Calculated properties

DFT-r2SCAN run on W2HfN4 (Pmc2_1), (102) facet finished: surface energy = 2.40 J/m²
DFT-r2SCAN run on Zn2GeO4 (I-42d), (101) facet finished: surface energy = 1.06 J/m²
r2SCAN+rVV10 run on Ag3Sr6TlTe14 (P6_3/mcm), (10-12) facet finished: surface energy = 0.48 J/m²
r2SCAN+rVV10 run on ordered CsRbTe1.5S1.5 (P1), (-211) facet finished: surface energy = 0.32 J/m²